Calculated properties

Si5C4Ge (space group I-4m2, tetragonal) by PET-MAD-S 1.6 (machine-learned potential) => B_0 182 GPa
CaBiAsO6 (space group P312, trigonal) by r2SCAN => enthalpy of formation -1.7 eV atom⁻¹
CsRbPtH2 (space group R3m, rhombohedral) by HISS => computed E_g (direct) 3.505 eV
EuTi2Ir2 (space group I4/mmm, tetragonal) by r2SCAN+SOC => density of states within about 0.2 eV of the Fermi energy 1.203 states/eV per atom, maximum local spin moment 6.421 μ_B, maximum magnitude of the site-projected orbital moment 0.445 μ_B
CaSn2Se3 (space group Immm), +2.25% shear strain between [001] and [010] by PBEsol => lowest zone-center optical phonon frequency (negative if imaginary) 57.56 1/cm
Ba2Al3Sn (space group Pmm2, orthorhombic) by PBEsol+D3(BJ) => mean atomic volume 30 Å³/atom
tungsten triselenide (WSe3) (space group Im-3, cubic) by PBEsol => mean atomic volume 22 Å³/atom
Sc2GeSe (space group R-3m, rhombohedral) by PBEsol => density of states within about 0.2 eV of the Fermi energy 0.247 states/eV per atom, Fermi velocity averaged over the Fermi surface 5.108 10⁵ m/s, free-carrier plasma energy averaged over all directions 2.921 eV, free-carrier plasma energy in the ab plane 3.068 eV, free-carrier plasma energy in the c direction 2.602 eV, directionally averaged resistivity–mean free path product 32.38 10⁻¹⁶ Ω m²
MnBeZn2O4 (space group I-42m, tetragonal) by r2SCAN (remark: without LO-TO splitting) => highest phonon wavenumber at q = 0 (without LO–TO splitting) 664 1/cm
Cd5STe4 (space group R3m) by PBEsol (remark: without LO-TO splitting) => highest phonon wavenumber at q = 0 (without LO–TO splitting) 265 1/cm
Sr2CaGaN3 (space group P4/mmm, tetragonal), +3.6% shear strain between [110] and [001] by PET-OMat-S (machine-learned potential) => total energy per atom referenced to zero strain 2.660 meV per atom, tangential stress 1.246 GPa
Ti2AlN (space group P6_3/mmc, hexagonal), +3.38% shear strain between [0001] and [11-20] by PBEsol => electrical resistivity at 300 K 19 uOhm cm [observed: unstrained Ti2AlN (MAX phase, P63/mmc): resistivity = 35.002 μΩ cm (polycrystal, conductivity of a pellet)]